Ta2Fe3Co (P63/mmc) by MACE-MPA-0 (machine-learned potential) -> Hill shear modulus 61.84 GPa, VRH-averaged elastic modulus E 167.1 GPa, elastic stiffness coefficient c11 280.3 GPa, elastic stiffness coefficient c12 141.9 GPa, elastic stiffness coefficient c13 133.7 GPa, elastic stiffness coefficient c33 305.8 GPa